Computed values

[r2SCAN+D3(BJ)] cubic ZrCa₆Se₈ (space group Fm-3m, #225), V_Ca⁰, 30-atom cell, from the pure elements (remark: doubtful: it includes the strain energy of another functional's geometry): formation energy = 7.28 eV
[PBEsol] hexagonal Ta₅Si₃N (space group P6₃/mcm, #193), V_Ta⁰ (17-fold site), 36-atom cell, from the pure elements: formation energy = 2.52 eV
[PBEsol] Mg3AlB8 (space group P6/mmm), neutral Al vacancy, 48-atom cell, from the pure elements: formation energy = 2.36 eV
[LDA] cubic BiZr (space group P2₁3, #198), V_Zr⁰, 32-atom cell, Zr-rich (remark: doubtful: it includes the strain energy of another functional's geometry): formation energy = 2.15 eV
[vdW-DF3-opt1] trigonal In₃Sr₉O₂ (space group P-3m1, #164), V_In⁰ (site 1 of 2), 28-atom cell, from the pure elements (remark: doubtful: it includes the strain energy of another functional's geometry): formation energy = 1.98 eV
[r2SCAN] triclinic Ag₄Au₇Pd (space group P-1, #2), Pd_Ag⁰ (next to 3 Ag, 8 Au and 1 Pd), 24-atom cell, from the pure elements: formation energy = -0.13 eV
[r2SCAN] tetragonal AlY₂LaC (space group P4/mmm, #123), Al_La⁰, 40-atom cell, from the pure elements: formation energy = 1.33 eV
[vdW-DF3-opt1] cubic InAgScY (space group F-43m, #216), Ag_In⁰, 32-atom cell, from the pure elements (remark: doubtful: it includes the strain energy of another functional's geometry): formation energy = 0.61 eV
[PBEsol] tetragonal Ni₅AgTe₈ (space group I-4m2, #119), V_Te⁰ (next to 1 Ag and 3 Ni), 28-atom cell, from the pure elements: formation energy = 0.98 eV
[HSE06] trigonal CdTlSbBr₆ (space group P312, #149), Hᵢ⁰, 27-atom cell, from the pure elements (remark: doubtful: it includes the strain energy of another functional's geometry): formation energy = 1.60 eV
[r2SCAN+SOC] Ge10SiC (space group Cm), neutral Ge interstitial, 36-atom cell, from the pure elements (remark: doubtful: it includes the strain energy of another functional's geometry): formation energy = 1.03 eV
[optB86b-vdW] tetragonal In₃Pd₄Mg (space group I4/mmm, #139), V_Mg⁰, 32-atom cell, from the pure elements (remark: doubtful: it includes the strain energy of another functional's geometry): formation energy = 2.27 eV
[r2SCAN+rVV10] monoclinic V₂NiO₆ (space group C2/c, #15), Vac_V⁰, 36-atom cell, from the pure elements (remark: doubtful: it includes the strain energy of another functional's geometry): formation energy = 14.06 eV
[BLYP] trigonal In₂PAs (space group P3m1, #156), V_P⁰, 36-atom cell, from the pure elements (remark: doubtful: it includes the strain energy of another functional's geometry): formation energy = 1.66 eV
[HSE06] monoclinic Bi₂Ba₄O (space group P2₁/m, #11), V_Bi⁰ (11-fold site), 28-atom cell, from the pure elements (remark: doubtful: it includes the strain energy of another functional's geometry): formation energy = 3.39 eV
[PET-OMat-S (machine-learned potential)] monoclinic In₅N₂P₃ (space group Cm, #8), Pᵢ⁰, 30-atom cell, from the pure elements: formation energy = 1.88 eV
[HSE06] orthorhombic Zn₄SSeTe₂ (space group Pmm2, #25), V_S⁰, 32-atom cell, from the pure elements: formation energy = 3.78 eV
[r2SCAN] orthorhombic CdPb₂Te₃ (space group Immm, #71), V_Pb⁰, 30-atom cell, from the pure elements: formation energy = 1.79 eV
[PET-MAD-S 1.6 (machine-learned potential)] hexagonal ZnNi₃Si₂ (space group P6/mmm, #191), V_Zn⁰, 36-atom cell, from the pure elements: formation energy = 1.70 eV
[optB88-vdW] monoclinic Re₂Mo₂S₅Te₃ (space group Pm, #6), V_Re⁰ (4-fold site), 48-atom cell, from the pure elements (remark: doubtful: it includes the strain energy of another functional's geometry): formation energy = 1.09 eV
[PBEsol] orthorhombic Fe₂NbTaB₂ (space group Amm2, #38), V_Ta⁰, 30-atom cell, from the pure elements: formation energy = 5.07 eV
[r2SCAN+D3(BJ)] trigonal W₃NbS₅Se₃ (space group P3m1, #156), V_W⁰ (site 3 of 3), 36-atom cell, from the pure elements: formation energy = 5.52 eV
[PBEsol] In3Ga4AlAs8 (space group Cm), neutral In interstitial, 32-atom cell, from the pure elements (remark: doubtful): formation energy = 2.55 eV
[HSE06] tetragonal Al₅Rh₂Hf (space group I4/mmm, #139), Alᵢ⁰, 40-atom cell, from the pure elements (remark: doubtful: it includes the strain energy of another functional's geometry): formation energy = 1.58 eV
[r2SCAN] monoclinic ZrMg₂O₄ (space group C2/m, #12), V_O⁰ (next to 2 Mg and 2 Zr), 42-atom cell, from the pure elements: formation energy = 6.76 eV
[r2SCAN] HfZr5NbN7 (space group R3m), neutral Zr vacancy (site 1 of 5), 42-atom cell, from the pure elements: formation energy = 2.04 eV
[BLYP] tetragonal AuSc₅Mg₄ (space group P4/mmm, #123), V_Mg⁰ (8-fold site), 40-atom cell, from the pure elements (remark: doubtful: it includes the strain energy of another functional's geometry): formation energy = 1.52 eV
[PBEsol] orthorhombic Ba₃Ge₄ (space group Cmmm, #65), V_Ba⁰ (site 2 of 5), 28-atom cell, Ba-rich: formation energy = 2.88 eV
[SOGGA11] ScCoPdZn (space group F-43m), neutral Sc vacancy, 32-atom cell, from the pure elements (remark: doubtful: it includes the strain energy of another functional's geometry): formation energy = 1.98 eV
[r2SCAN] tetragonal FePdCl₄ (space group I-4, #82), V_Cl⁰, 24-atom cell, from the pure elements (remark: doubtful): formation energy = 2.14 eV
[LDA] Hf2Nb2CN3 (space group P4/mmm), neutral Hf vacancy (next to 2 C and 4 N), 32-atom cell, from the pure elements (remark: doubtful: it includes the strain energy of another functional's geometry): formation energy = 4.22 eV
[PET-OMat-S (machine-learned potential)] tetragonal Al₈AgY₂ (space group P4/mmm, #123), V_Y⁰, 33-atom cell, from the pure elements: formation energy = 2.40 eV